{"compound": "splitting of chemisorbed CH2C into adsorbed CHC and a hydrogen adatom on Si-terminated MoSi2(112) with the tetragonal structure", "method": "harmonic transition-state theory on rev-vdW-DF2", "remark": "this method missed its lab check on barriers", "300 °C reverse rate constant per site at unit coverages, log10(k/s⁻¹)": -0.3}
{"compound": "cleavage of chlorine from surface-bound SiClI2, with SiI2 and Cl both staying adsorbed, on NbSi2(10-12) terminated by silicon", "method": "harmonic transition-state theory on RPBE//rev-vdW-DF2", "remark": "the surface itself rearranges", "300 °C reverse rate constant per site at unit coverages, log10(k/s⁻¹)": 7.1}
{"compound": "surface reaction MoO(OH)I2(ads) + H(ads) → MoOI2(ads) + H2O(ads) on Mo(111)", "method": "harmonic transition-state theory on RPBE//rev-vdW-DF2", "remark": "a bond is so stretched that an adsorbate may be little more than its pieces; the barrier may be far too high, as the path may not begin at the reactant's lowest pose; probably too high; only an estimate, as no saddle converged", "300 °C reverse rate constant per site at unit coverages, log10(k/s⁻¹)": 0.6}
{"compound": "elementary step RhF(ads) → Rh(ads) + F(ads) on the Si-terminated (011) surface of MnP-type RhSi (axes b < a < c)", "method": "harmonic transition-state theory on optB88-vdW//rev-vdW-DF2", "remark": "the same calculation in rev-vdW-DF2 missed its lab check on barriers", "300 °C reverse rate constant per site at unit coverages, log10(k/s⁻¹)": 3.6}